## reaction Ru(dmbd)(CO)3(g) + 3 N2H4(g) → Ru(s) + 6 HCN(g) + 3 CO(g) + 8 H2(g), dmbd: 2,3-dimethylbutadiene
ωB97M-V with measured sublimation enthalpies results
remark: this method missed its lab check
reaction enthalpy at 298 K: 7.00 eV

## In-Ga-Zn oxide (amorphous, 10:1:1 metal atomic ratio), O atom (neighbours Ga at 1.88 Å (which has 4 O), In at 2.19 Å (6 O), In at 2.21 Å (5 O), In at 2.43 Å (5 O); 3.59 Å from the defect) at interstitial H (charge -1; as H on metal; nearest metals In at 1.9 Å, In at 2.2 Å, In at 2.5 Å, In at 3.4 Å and In at 3.6 Å)
r²SCAN results
remark: not checked against measurements; a learned potential made the glass; usually not the lowest form at this charge; includes a lasting rearrangement of the glass; without the cell's charged background, about 0.2 eV higher per unit of positive charge; with the core hole its sign may differ
initial-state O 1s binding-energy shift (relative to its element's mean in the defect-free film): -0.12 eV
initial-state O 1s binding-energy shift (relative to the same atom without the defect): -0.55 eV

## one adsorbed Mo atom on the bare (110) surface of InP
HSE06//r²SCAN+rVV10 results
remark: the same calculation in r2SCAN+rVV10 missed its lab check on barriers; the adatom is metastable, as it's lower once it enters or rearranges the surface; it may sink or react before it hops; it lies within the top layers, so is no ordinary adatom; functionals disagree on its spin
hopping diffusion barrier in the easiest direction: 0.382 eV
hopping diffusion barrier in the second easiest direction: 1.054 eV

## melt-quenched amorphous InGaZnO4 (quench rate 270 K/ps), O atom (bonded to 1 In, 1 Ga and 1 Zn at 1.82 to 2.15 Å), defect-free, quenched sample 2
HSE06 on r²SCAN geometries results
remark: such values missed their lab check; a learned potential made the glass; the sign means little, as η is near 1
quadrupole coupling C_Q of ¹⁷O: 4.22 MHz

## aqueous Si-F bond hydrolysis in the halogen-etched Si model cluster SiH2(SiH3)-F, 3 further explicit waters, in pure water, associative path
r²SCAN-D4/SMD//B3LYP-D4 results
remark: this method missed its lab check; in ωB97M-V/SMD it lies below a neighboring minimum, so is no barrier from that side
Gibbs energy of the second transition state relative to the separated reactants (2 H transfers, 25 °C): 50.2 kJ/mol
Gibbs energy of the third transition state relative to the separated reactants (Si-F breaks and 2 H transfers, 25 °C): 53.1 kJ/mol

## zinc-blende SiC, Si-site La, charge -1, no free-carrier scattering
r²SCAN + T-matrix and Boltzmann transport results
remark: this method missed its lab check on dopants that give free carriers; the defect's scattering is probably a little low; may not be converged in the phonon mesh; rough, as it's largely extrapolated to long waves
lattice thermal conductivity at 300 K (1e21 defects/cm³): 48.5 W/(m K)

## regular Hf-O bond near the a-HfO2/a-In2O3 interface, 1.5 Å into the amorphous HfO2 from interface 2, total charge 0, reaction: among the atoms of Hf-O + H2, a step that breaks In-O, In-O, In-O, In-O, In-O, O-Hf and H-H and forms In-O, In-O, In-O, In-O, In-O, In-O, In-O, O-H and O-H
r²SCAN results
remark: one path at one site in one model; an end point may not be fully relaxed; may include a change elsewhere in the stack; not checked against measurements
energy of the initial state relative to the neutral site alone and H2 in the gas: 0.62 eV

## CH3CH2CH3_ads → CH3CHCH3_ads + H_ads on silicon-terminated TiSi2(111) with the C54 structure
optB88-vdW//rev-vdW-DF2 results
remark: the same calculation in rev-vdW-DF2 missed its lab check
activation barrier from the adsorbed reactant: 1.52 eV
energy of the transition state relative to the gas-phase reactant: 1.15 eV

## free-standing (111) slab of polar orthorhombic (Pca21) Hf0.5Zr0.5O2 with 5 cation layers, polar axis c, Hf and Zr in alternate planes, with 3 H2O taken up on each face per 45 Å² cell
one-shot HSE06 on r²SCAN+rVV10 orbitals and geometries results
remark: not checked against measurements
energy of the crystal that it was cut from relative to the bulk monoclinic (P21/c) phase: 66.1 meV per cation

## electron-attachment-induced fragmentation of gaseous Co(OH) into OH⁻ and a neutral cobalt atom
PBE0-D3(BJ)//ωB97X-D3(BJ) results
remark: not checked against measurements
thermochemical threshold energy at 0 K: 1.87 eV

## anatase TiO2(001) surface hydroxylated with 4.7 singly coordinated (terminal) OH per nm², reaction O-TiCl3* + H2O → O-TiCl2(OH)* + HCl (co-reactant's ligand exchange; following O-H* + TiCl4 → O-TiCl3* + HCl; the grafted Ti is bonded to one O and one OH of the surface), 1.28 nm² cell
transition-state theory on RPBE//r²SCAN+rVV10 results
remark: r2SCAN+rVV10 missed its lab check on barriers; a higher saddle may lie on the way; the barrier may be largely the molecule's release from another site
log10 of the rate constant of crossing the barrier in s⁻¹ (from the adsorbed state, 300 °C): 8.5
log10 of the rate constant of crossing the barrier in s⁻¹ (from the adsorbed state, 400 °C): 9.1

## Al segregated at the Σ9 (114)[1-10] symmetric tilt grain boundary in fcc Ir, substituting for Ir 3.0 Å from the boundary plane, one solute atom per 1.25 nm²
r²SCAN results
remark: this method missed its lab check
segregation energy from a substitutional site in bulk Ir (negative if bound): -0.22 eV

## orthorhombic antipolar ZrO2 (space group No. 61, Pbca) containing gadolinium on 3.12% and tantalum on 3.12% of its cation sites, stress-free, one quasi-random Zr30GdTaO64 cell
LDA results
remark: not checked against measurements
shortest edge of the pseudocubic cell: 4.993 Å
middle edge of the pseudocubic cell: 5.036 Å
longest edge of the pseudocubic cell: 5.214 Å

## gas-phase dissociation SnCl4(NHMe2)⁺ (in loosely held pieces) → SnCl3(NHMe2)⁺ + Cl
ωB97M-V//ωB97X-D3(BJ) results
remark: not checked against measurements
dissociation energy at 0 K: 1.44 eV

## Rh (space group Fm-3m, cubic), slip by 1/6[11-2] on (111), beside an intrinsic fault, as in twinning
RPBE on r²SCAN geometries results
remark: not checked against measurements
unstable stacking fault energy (relaxed only along the normal, relative to the perfect crystal): 559 mJ/m²
fault energy after the whole slip (relaxed only along the normal, relative to the perfect crystal): 184 mJ/m²

## gas-phase dissociative electron attachment e⁻ + IrMe(CO) → IrMe⁻ + CO
CCSD(T)//ωB97X-D3(BJ) results
remark: not checked against measurements
thermochemical threshold energy at 0 K: 1.02 eV

## gaseous In(MeCp), name: (methylcyclopentadienyl)indium
ωB97M-V//ωB97X-D3(BJ) results
remark: a structure keeps a stray imaginary mode
change in the cation's energy on relaxing from the neutral's geometry: -0.52 eV

## interstitial O2 in a-InGaZnO with In:Ga:Zn = 3:1:2, at a site beside a void where it rests at charge 0 as a triplet O2 molecule, with O bonded to no metal, and O bonded to no metal, Fermi level at the conduction band minimum, against O2 gas
HSE06 (relaxed in HSE06) results
remark: a learned potential made the glass; not checked against measurements, and a related check on crystals missed; without dispersion; one site in one model
formation energy (charge 0): 1.68 eV

## diamond cubic Si (space group Fd-3m), interstitial W, charge +1, spin 1/2, about C3v symmetry, nucleus: Si with 4 Si at 2.35 to 2.36 Å, 4.53 Å from the atom with the most spin, mean of 3 alike
HSE06 results
remark: sensitive to the k-mesh
net spin on the atom (in its Voronoi cell): 0.004 electrons
net s spin on the atom (in its PAW sphere): 0.001 electrons
net p spin on the atom (in its PAW sphere): 0.001 electrons

## Ta(NMe2)5 adsorbed on a free sheet of graphene, coverage 0.77 per nm², intact
rev-vdW-DF2//r²SCAN+rVV10 results
remark: not checked against measurements
adsorption energy (negative if bound): -0.69 eV

## gas-phase dissociative ionization e⁻ + acnac → CH3C(O)CHC(CH3)NCH2⁺ + H + 2 e⁻, parent molecule: the neutral radical of the 4-methylamino-3-penten-2-onato ligand
B2GP-PLYP-D3(BJ)//ωB97X-D3(BJ) results
remark: not checked against measurements
thermochemical threshold energy at 0 K: 9.86 eV

## a free-standing (110) film of 8 cation layers cut from polar orthorhombic (Pca21) HfO2, polar axis c, with 5 H2O taken up on each face per 36 Å² cell
one-shot HSE06 on r²SCAN+rVV10 orbitals and geometries results
remark: not checked against measurements; some molecules are loosely bound and turn easily; sensitive to the arrangement of H
change in ionisation energy from the bare film (from the bulk band edge, mean of both faces): -0.41 eV

## ZnO (zinc oxide), Si diffusing interstitially, path: the lowest for long-range travel within one plane, charge +4
HSE06 results
remark: not checked against measurements
migration barrier: 2.43 eV

## amorphous In-Ga-Zn oxide (In:Ga:Zn = 1:4:1), O vacancy holding one H (charge 0; as H on metal; the missing O was bonded to 3 Ga; nearest metals Ga at 1.8 Å, Ga at 2.0 Å, Ga at 2.3 Å, In at 2.9 Å and Zn at 3.1 Å)
HSE06 results
remark: not checked against measurements; a learned potential made the glass; the structure isn't a minimum in HSE06
energy relative to the mean of the two neighbouring charge states (positive if this form is never stable): 1.19 eV

## interstitial H near the interface of amorphous Al2O3 on amorphous InGa3Zn2O8, 3.0 Å into the amorphous InGa3Zn2O8 from interface 2, bonded to 1 O at charge +1, bonded to 1 Ga + 1 In at charge -1
HISS results
remark: one site in one model; not converged with the cell's size; its depth differs with its charge; the same calculation in HSE06 missed its lab check
effective correlation energy U (charge 0): -6.85 eV

## gas-phase reaction Sb(SiMe3)3 → Sb(SiMe3)2 + SiMe3
r²SCAN-D4//PBE0-D3(BJ) results
bond dissociation enthalpy at 298 K: 248.8 kJ/mol

## bare Cu(111), ordered monolayer of the phosphonic acid C11H26NO3P (R-PO(OH)2 → RPO3H* + ½ H2, R = 11-aminoundecyl), 4.55 molecules per nm², 1 per cell
rev-vdW-DF2 results
number of gauche bonds in the tails: 0 per cell
mean number of bonds to the surface: 2 per molecule
mean bond length from the molecule's O to the surface's Cu: 2.06 Å

## surface reaction BH2Cl_ads → BHCl_ads + H_ads on single-crystal Ni(111)
harmonic transition-state theory on RPBE//rev-vdW-DF2 results
log10 of the forward rate constant in s⁻¹ (200 °C): 13.0
log10 of the forward rate constant in s⁻¹ (300 °C): 13.1
log10 of the forward rate constant in s⁻¹ (400 °C): 13.1
log10 of the backward rate constant in s⁻¹ (300 °C, per site at unit coverages): 8.8
log10 of the reaction probability per collision from the gas (300 °C): 0.0

## beta-Si3N4 (space group P63/m, hexagonal), Si-site Mg neighboring N-site O, charge +1, spin 1, on the N site with 3 Si at a mean 1.74 Å, about C1 symmetry, nucleus: Si with 4 N at 1.72 to 1.74 Å, 4.11 Å from the atom with the most spin, mean of 2 alike
HSE06 results
remark: the isotropic part lacks core polarization
principal ²⁹Si hyperfine value (smallest in size): 13.5 MHz
principal ²⁹Si hyperfine value (middle in size): 13.6 MHz
principal ²⁹Si hyperfine value (largest in size): 13.9 MHz

## In-Ga-Zn oxide (amorphous, 4:1:1 metal atomic ratio), O atom (bonded to 2 Ga and 1 Zn; 2.85 Å from the defect) at an O vacancy (charge 0; the missing O was bonded to 2 In and 2 Ga; nearest metals Ga at 1.5 Å, Ga at 1.7 Å, In at 2.3 Å, In at 2.4 Å and Ga at 3.4 Å)
HSE06 on r²SCAN geometries results
remark: such values missed their lab check; a learned potential made the glass; the structure isn't a minimum in HSE06
quadrupole coupling C_Q of ¹⁷O: 4.12 MHz

## YB4 (space group P4/mbm)
r²SCAN results
lattice constant a: 7.102 Å
lattice constant c: 4.018 Å
experiment: a = 7.086, c = 4.012 Å (tetragonal)

## antiparallel (AP) bilayer SnSe2 at 50% of the sliding displacement from AbC/AcB to AbC/BaC, under a vertical pressure of 8 GPa, sites lettered from the bottom, anions in capitals
HSE06-D3(BJ) on r²SCAN+rVV10 geometries results
remark: not checked against measurements; sensitive to the layer spacing, which this method didn't relax
energy (enthalpy) relative to AbC AcB stacking: 115.52 meV per unit cell